Q: What does HSE03 give for a (001) film of Ba3Au2Ge4 (about 9 Å thick (on the ordered crystal's own axes), with La for the outermost Ba)?
A: The work function is 3.87 eV.

Task: estimate the r2SCAN+rVV10 result for the (110) facet of Zr-In compound Zr5In3 (space group Fmmm, no. 69) (12.7 Å thin film).
Answer: work function 4.22 eV

Q: What does PBEsol give for the (100) surface of YbCr2Si2 (space group I4/mmm) (5.6 Å film) (remark: doubtful)?
A: The work function is 4.02 eV.

Task: estimate the vdW-DF-cx result for the (100) facet of Ca-Ag-Zn compound CaAg4Zn2 (space group I4/mmm, no. 139) (10.4 Å thin film).
Answer: work function 3.68 eV

Q: What does HSE06 give for the (001) surface of FeCo4Ni7 (space group P-1) (18.0 Å film)?
A: The work function is 4.33 eV.

Task: estimate the PBEsol result for a double perovskite IrLa2MgO6(010) slab (5.6 Å thin film).
Answer: work function 4.36 eV

Task: estimate the WC result for the (110) facet of V-Pt compound VPt4 (space group I4/m, no. 87) (13.0 Å thin film).
Answer: work function 5.01 eV

Q: What does HSE06 give for the (10-10) surface of Y2ZrZn3 (space group P-3m1) (4.2 Å film)?
A: The work function is 3.09 eV.

Q: What does PBEsol give for the (110) facet of Sr-Ca-Au-Ag compound SrCaAuAg (space group F-43m, no. 216) (7.9 Å thin film)?
A: The work function is 2.77 eV.

Task: estimate the HSE12 result for a sheet of Ge2S3Te (remark: doubtful: this k-mesh is coarse for a metal).
Answer: work function 5.27 eV

Q: What does r2SCAN give for the (100) facet of hafnium zirconium nitride (Hf2ZrN) (space group Cmmm, no. 65) (7.2 Å thin film)?
A: The work function is 4.00 eV.

Q: What does HSE06 give for a (100) film of CaCo2P2 (about 8 Å thick (on the ordered crystal's own axes), with Sr for the outermost Ca)?
A: The work function is 3.48 eV.

Task: estimate the HSEsol result for the (110) facet of Fe-Co-Pt compound FeCoPt (space group I4mm, no. 107) (3.8 Å thin film) (remark: doubtful: the cells may be in different spin or electronic states, so their differences needn't come from the stated change).
Answer: work function 4.67 eV

Q: What does r2SCAN give for the (010) facet of tin selenide (Sn5Se6) (space group C2/m, no. 12) (18.4 Å thin film)?
A: The work function is 4.75 eV.

Task: estimate the HSE06 result for the (11-20) facet of Ir-Co-Pt compound IrCo2Pt (space group R-3m, no. 166) (6.6 Å thin film) (remark: doubtful).
Answer: work function 4.52 eV

Task: estimate the PBEsol result for the (100) surface of Y4CS3 (space group I4/mmm) (13.4 Å film).
Answer: work function 2.56 eV

Q: What does HISS give for a (10-10)-oriented slab of Ba-La-Ag compound Ba2LaAg6 (t_film ≈ 7 Å, surface ∥ parent {11-20}_hex, Au replacing the outermost Ag)?
A: The work function is 2.81 eV.

Task: estimate the HSE06 result for the (010) surface of MgYRh (space group Pnma) (8.1 Å film).
Answer: work function 3.32 eV

Task: estimate the r2SCAN result for the (101) facet of Mn-Rh-In compound MnRh5In4 (space group P4/mmm, no. 123) (12.4 Å thin film).
Answer: work function 3.85 eV

Q: What does HSE06 give for the (11-20) facet of Mg-Y-Pd-Al compound Mg2YPd4Al (space group R-3m, no. 166) (9.0 Å thin film)?
A: The work function is 3.85 eV.

Q: What does HSE06 give for the (001) facet of magnesium rhodium germanide (MgRh4Ge6) (space group I-42m, no. 121) (9.0 Å thin film)?
A: The work function is 5.03 eV.

Task: estimate the r2SCAN result for the (11-20) surface of RuCo3Ni3 (space group R3m) (6.3 Å film).
Answer: work function 4.45 eV

Task: estimate the PBEsol result for the (001) facet of Ti-Nb-In compound Ti2NbIn (space group Cmcm, no. 63) (4.7 Å thin film) (remark: doubtful: the cells may differ in a second way, such as a distortion that only some of them made, so their differences needn't come from the stated change).
Answer: work function 4.43 eV

Q: What does r2SCAN+rVV10 give for the (11-20) surface of La4Te3S (space group R-3m) (10.9 Å film)?
A: The work function is 2.65 eV.